Calculated properties

DFT (r2SCAN) gives Cu3RuO6 (copper ruthenium oxide) (No. 148) a bulk modulus of 172 GPa.
G0W0 with spin-orbit coupling predicts that Cd8Be3O11 (cadmium beryllium oxide) (No. 9) has a calculated band gap of 2.14 eV.
DFT (r2SCAN) predicts that Li2In (P-3m1) has a formation energy of -0.33 eV per atom.
r2SCAN+U+rVV10 predicts that GeMoO2(PO4) (No. 14) has a bulk modulus of 91 GPa.
DFT (r2SCAN) gives Ta3VP4 (tantalum vanadium phosphide) (No. 194) a formation energy of -0.99 eV per atom.
DFT (r2SCAN) gives BaSrAlTaO6 (No. 216) a density of 7.17 g/cm³, an energy above competing phases of 11 meV/atom and a cohesive energy of 6.57 eV/atom.
r2SCAN+rVV10 gives MgCdS2 (magnesium cadmium sulfide) (No. 166) a density of 4.43 g/cm³, an energy above competing phases of 40 meV/atom and a cohesive energy of 3.53 eV/atom.
DFT (r2SCAN) gives NdPaO4 (neodymium protactinium oxide) (No. 227) a volume of 13.8 Å³ per atom.